We ran HSEsol on a slab model of the (10$\bar{1}$0) surface of TiV$_{2}$ (around 13 angstroms thick, outermost vanadium swapped out for tantalum) and found that its calculated band gap is 0.00 eV. We ran r2SCAN on CsRbAuCl (R3m) and found that its calculated band gap is 3.15 eV.